Calculated properties

Q: What does PBEsol give for $\mathrm{Va_{In}}$ (q = 0) (4-fold site) in MgCdIn$_{4}$O$_{8}$ [C2/m, #12] (28-atom supercell, referenced to the pure elements)?
A: The defect formation energy is 7.9 eV.

Q: What does r2SCAN+rVV10 give for $\mathrm{Va_{Se}}$ (q = 0) (site 2 of 7) in NbW$_{3}$SSe$_{7}$ [Pm, #6] (24-atom supercell, referenced to the pure elements)?
A: The defect formation energy is 3.5 eV.

Task: estimate the r2SCAN+D3(BJ) result for $\mathrm{Va_{P}}$ (q = 0) (next to 3 Al and 1 Ga) in GaAl$_{2}$P$_{3}$ [P3m1, #156] (24-atom supercell, referenced to the pure elements) (remark: doubtful: it includes the strain energy of another functional's geometry).
Answer: defect formation energy 4.5 eV

Q: What does PBEsol give for a neutral C vacancy in Sc4CN [P2/m] (24-atom cell, from the pure elements)?
A: The defect formation energy is 2.0 eV.

Task: estimate the LDA result for a neutral Au-on-In antisite (site 4 of 4) in Au5Ag3In6Sn2 [Pmm2] (32-atom cell, from the pure elements) (remark: doubtful: it includes the strain energy of another functional's geometry).
Answer: defect formation energy 0.9 eV

Q: What does PBEsol give for $\mathrm{Va_{C}}$ (q = 0) in Hf$_{2}$Nb$_{2}$CN$_{3}$ [P4/mmm, #123] (32-atom supercell, referenced to the pure elements) (remark: doubtful)?
A: The defect formation energy is 0.3 eV.

Task: estimate the r2SCAN+rVV10 result for a neutral In vacancy in Ni6In2N [P4/mmm] (36-atom cell, from the pure elements).
Answer: defect formation energy 2.3 eV

Task: estimate the PBEsol result for $\mathrm{Cu_{i}}$ (q = 0) in K$_{4}$CdBr$_{6}$ [R$\bar{3}$c, #167] (44-atom supercell, referenced to the pure elements).
Answer: defect formation energy 2.8 eV

Task: estimate the r2SCAN+rVV10 result for $\mathrm{Va_{Pt}}$ (q = 0) in Zr$_{2}$PtPdAl$_{2}$ [P$\bar{6}$m2, #187] (36-atom supercell, referenced to the pure elements) (remark: doubtful: it includes the strain energy of another functional's geometry).
Answer: defect formation energy 3.4 eV

Task: estimate the r2SCAN result for $\mathrm{Ag_{Au}}$ (q = 0) (next to 6 Ag, 4 Au and 2 Ge) in Au$_{6}$Ag$_{5}$Ge [Immm, #71] (36-atom supercell, referenced to the pure elements).
Answer: defect formation energy 0.0 eV

Q: What does MACE-MPA-0 (machine-learned potential) give for $\mathrm{Cl_{i}}$ (q = 0) in KNiRhCl$_{6}$ [P312, #149] (27-atom supercell, referenced to the pure elements)?
A: The defect formation energy is 0.5 eV.

Task: estimate the PET-OMat-S (machine-learned potential) result for $\mathrm{Va_{As}}$ (q = 0) (site 3 of 3) in InGa$_{6}$P$_{4}$As$_{3}$ [Cm, #8] (42-atom supercell, referenced to the pure elements).
Answer: defect formation energy 2.9 eV

Task: estimate the HSE06 result for $\mathrm{Va_{O}}$ (q = 0) (site 1 of 2) in Ca$_{2}$VO$_{3}$ [Immm, #71] (36-atom supercell, referenced to the pure elements) (remark: doubtful: it includes the strain energy of another functional's geometry).
Answer: defect formation energy 6.2 eV

Q: What does HSE06 give for $\mathrm{Al_{Zn}}$ (q = 0) in ZnVAlO$_{4}$ [Imma, #74] (28-atom supercell, referenced to the pure elements) (remark: doubtful: it includes the strain energy of another functional's geometry)?
A: The defect formation energy is -2.1 eV.

Q: What does PBEsol give for a neutral V vacancy in V6MnIn [Pm-3] (32-atom cell, from the pure elements)?
A: The defect formation energy is 2.8 eV.

Q: What does PET-OMat-S (machine-learned potential) give for $\mathrm{C_{i}}$ (q = 0) in Zr$_{2}$Nb$_{2}$C$_{3}$ [R3m, #160] (28-atom supercell, referenced to the pure elements)?
A: The defect formation energy is -2.0 eV.

Task: estimate the MACE-MPA-0 (machine-learned potential) result for $\mathrm{Mo_{Ti}}$ (q = 0) (next to 11 Mo and 3 Ti) in Ti$_{3}$Mo$_{13}$ [Amm2, #38] (32-atom host supercell, Ti-rich regime).
Answer: defect formation energy 0.3 eV

Q: What does HSE06 give for $\mathrm{Va_{Co}}$ (q = 0) (next to 6 Co) in TiNb$_{3}$Co$_{7}$Cu [Cm, #8] (36-atom supercell, referenced to the pure elements) (remark: doubtful: it includes the strain energy of another functional's geometry)?
A: The defect formation energy is -11.6 eV.

Task: estimate the PBEsol result for a neutral V-on-Si antisite (next to 8 Mo and 2 Si) in TaVMo8Si6 [C2] (32-atom cell, from the pure elements).
Answer: defect formation energy 1.8 eV

Task: estimate the PBEsol result for $\mathrm{Rh_{Zr}}$ (q = 0) in ZrRhAl$_{5}$ [P4/mmm, #123] (28-atom supercell, referenced to the pure elements).
Answer: defect formation energy 1.1 eV

Q: What does r2SCAN give for $\mathrm{Va_{Mo}}$ (q = 0) (site 4 of 5) in Mo$_{12}$PtSi$_{3}$ [Pmmm, #47] (32-atom supercell, referenced to the pure elements)?
A: The defect formation energy is 2.7 eV.

Q: What does r2SCAN give for a neutral Pd vacancy in CsRbPdS2 [Imm2] (35-atom cell, from the pure elements)?
A: The defect formation energy is 2.8 eV.

Task: estimate the MS-PBEl result for $\mathrm{Va_{Nb}}$ (q = 0) in Nb$_{2}$W$_{5}$Mo$_{5}$ [C2/m, #12] (36-atom supercell, referenced to the pure elements) (remark: doubtful: it includes the strain energy of another functional's geometry).
Answer: defect formation energy 4.1 eV

Q: What does r2SCAN+SOC give for a neutral Ir vacancy (next to 10 Ir and 2 Nb) in NbIr7 [Fm-3m] (32-atom cell, Nb-rich) (remark: doubtful: it includes the strain energy of another functional's geometry)?
A: The defect formation energy is 1.8 eV.